Computed values

formula; space group; case; method; remark; result
UNi4Al; F-43m; -; r²SCAN; -; DOS near EF (about ±0.2 eV) 1.177 states/eV per atom
Fe4PtPd2Ni3; P4mm; -; GGA-PBEsol; -; "DOS near EF (about ±0.2 eV) 0.845 states/eV per atom; spin polarization around the Fermi energy -46.74 %; polycrystalline shear modulus in the Voigt-Reuss-Hill approximation 92.25 GPa; VRH Young's modulus 242.0 GPa; elastic constant C11 390.3 GPa; elastic constant C12 90.12 GPa"
BaCu2P2; P4/nmm; -1.5% biaxial strain in the (001) plane; MS-B86bl; -; DOS near EF (about ±0.2 eV) 0.371 states/eV per atom
YPdAu4; F-43m; -; HISS; -; "DOS near EF (about ±0.2 eV) 0.461 states/eV per atom; total energy with respect to the R3m structure 47.67 meV/atom"
Sc2AuAl; P4/mmm; on the lattice of Sc2AuIn; HISS+SOC; -; "DOS near EF (about ±0.2 eV) 0.462 states/eV per atom; average Fermi velocity 5.242 10⁵ m/s"
Hf5Os4Co; P4/mmm; -3% biaxial strain in the (001) plane; AM05; -; "DOS near EF (about ±0.2 eV) 0.437 states/eV per atom; largest atomic spin magnetic moment 0.768 μ_B"
NbIr2; Cmcm; on the lattice of CrIr2; DFT-LDA; -; DOS near EF (about ±0.2 eV) 0.715 states/eV per atom
Pd2AuTe6; P-31m; -; r²SCAN; -; DOS near EF (about ±0.2 eV) 0.503 states/eV per atom
Co4Ru5; I4/mmm; -; GGA-PBEsol; -; DOS near EF (about ±0.2 eV) 1.217 states/eV per atom
Ti2PtTe6; C2/m; at 6 GPa; r2SCAN+D3(BJ); -; DOS near EF (about ±0.2 eV) 0.511 states/eV per atom
VTiSe3Te; Cm; -; r2SCAN+D3(BJ); doubtful; DOS near EF (about ±0.2 eV) 0.406 states/eV per atom
HfNiAl; P-62m; -3.6% uniaxial strain along [1-100]; r²SCAN; -; "DOS near EF (about ±0.2 eV) 0.460 states/eV per atom; applied uniaxial stress (σ > 0 for tension) -3.179 GPa"